Crystal, Space group, Case, Method, Remark, Result
ScHAt2, "P63/mmc, No. 194", -, rVV10, -, elastic stiffness c13 10.16 GPa; elastic stiffness c33 40.24 GPa; elastic stiffness c44 6.02 GPa; VRH Poisson's ratio 0.319
2H delafossite YCuO2, -, sheared by +2.4% between the [11-20] and [1-100] axes, TM, -, theoretical min. direct gap 2.677 eV
Rb3TeF, "Pm-3m, No. 221", "(001) biaxial strain, ε_∥ = +3%, ε_⊥ = 0", DD-r2SCANH+SOC, -, theoretical energy band gap 3.68 eV
inverse Heusler Mn2RuSn, -, "(111) biaxial strain, ε_∥ = -1.5%, ε_⊥ = 0", r2SCAN, -, frequency of the lowest Γ-point optical mode (negative values denote imaginary frequencies) 153.7 cm^-1
Na2PbCdCl6, R3, -, r2SCAN, -, low-frequency dielectric constant 9.9
InAuNiSn, P3m1, +1.5% biaxial strain in the (11-20) plane, r2SCAN, -, atomic volume 19.7 Å³ per atom
La2YO3, "P-3m1, No. 164", "(0001) biaxial strain, ε = -1.2%", HSE06, -, density of states within about 0.2 eV of the Fermi energy 0.397 states/eV per atom; E_strain 2.358 meV per atom; mean in-plane stress σ_∥ (positive = tensile) -1.994 GPa
SrMnRuAs2, "F222, No. 22", -, SevenNet-0 (machine-learned potential), not the ground state, atomic volume 19.7 Å³ per atom
ZrV2O4, "Imma, No. 74", -, HSE06, -, mass per unit volume 5.824 g/cc; average nearest-neighbor distance 2.089 Å; lattice parameter a 6.610 Å; b 6.615 Å; lattice parameter c 6.706 Å; average distance from the Zr site to its 4 nearest neighbors 2.081 Å
Ba2LaZrO6, "C2/m, No. 12", at 4 GPa, PBEsol, -, density of states within about 0.2 eV of the Fermi energy 0.868 states/eV per atom
Nb4SnC2P, "P-6m2, No. 187", same cell size and shape as Nb4GaC2P, optB88-vdW, -, theoretical energy band gap 0.00 eV
KIF2, "P63/mmc, No. 194", "(10-10) biaxial strain, ε = -3%", HSE06, -, lattice parameter c 12.24 Å; mass per unit volume 3.273 g/cc; average nearest-neighbor distance 2.248 Å; minimum distance from K to its nearest neighbors 2.709 Å; longest K bond length in the first coordination shell 2.774 Å; strain perpendicular to the (10-10) plane 2.914 %
HfRuVSi2, "I-4m2, No. 119", -, PBEsol, -, density of states within about 0.2 eV of the Fermi energy 1.012 states/eV per atom; spin polarization near the Fermi level 27.74 %; G_Hill 27.73 GPa; Hill-averaged Young's modulus 79.00 GPa; elastic stiffness c11 195.4 GPa; elastic stiffness c12 131.7 GPa
AgZn2AlTe4, "I-42m, No. 121", -, HSE06, -, theoretical energy band gap 1.98 eV
V6GeSn, Pm-3, -, PBEsol, -, bulk modulus B 187 GPa
CaPtSi, "P4/nmm, No. 129", -, GAM, -, ΔH_f -0.53 eV atom⁻¹
CuAgSe4O10, "P-1, No. 2", -, LDA+U, -, net magnetic moment μ 0.00 μB/atom
Hf4RhIn, "P4/mmm, No. 123", -, PET-OMAD-S (machine-learned potential), -, bulk modulus B 115 GPa
W2V4C5Si, P3m1, -, PET-OMat-S (machine-learned potential), -, G_Hill 151.1 GPa; Hill-averaged Young's modulus 384.6 GPa; elastic stiffness c11 470.4 GPa; elastic stiffness c12 174.3 GPa; elastic stiffness c13 166.0 GPa; elastic stiffness c33 592.0 GPa
CaMg2P2O8, "P-3, No. 147", -, r2SCAN, -, atomic volume 13.4 Å³ per atom
TiTaCu, "P4/nmm, No. 129", same cell size and shape as TiWCu, LDA, -, density of states within about 0.2 eV of the Fermi energy 0.886 states/eV per atom
CsRbCa2As2, "P4mm, No. 99", -, r2SCAN, -, directionally averaged hole effective mass (harmonic mean) 0.985 m_e
Ca2Tl3Al, "Cm, No. 8", -, BEEF-vdW, -, atomic volume 29.3 Å³ per atom
Lu2Ni2Te, "P-6m2, No. 187", -, PBEsol, without LO-TO splitting, highest phonon wavenumber at q = 0 (without LO–TO splitting) 271 cm^-1
MgHgS2, I-42d, -, HSE06, -, atomic volume 24.2 Å³ per atom
B5N2P2As, "I-4m2, No. 119", uniaxial [001] strain of -3%, HSE06, -, average lateral strain 0.677 %
BaAgSeF, "P4/nmm, No. 129", -, PBEsol, -, ΔH_f -2.05 eV atom⁻¹
RhSn2, "I4/mcm, No. 140", "(110) biaxial strain, ε = +3%", r2SCAN, -, frequency of the lowest Γ-point optical mode (negative values denote imaginary frequencies) 78.63 cm^-1
LaSeCl, Pnma, on the lattice of LaTeCl, GW (G₀W₀@r2SCAN), -, theoretical energy band gap 3.24 eV
Ti2ZnSb3, "P-4m2, No. 115", -, r2SCAN, -, ΔH_f -0.37 eV atom⁻¹
CdZn3Se3Te, "Cm, No. 8", uniaxial [001] strain of +3%, Stillinger-Weber (force field), without LO-TO splitting, highest phonon wavenumber at q = 0 (without LO–TO splitting) 316 cm^-1
CdCaTe2, P4/mmm, -, PBEsol+D3(BJ), -, density of states within about 0.2 eV of the Fermi energy 0.272 states/eV per atom; ⟨v_F⟩ 4.088 10⁵ m/s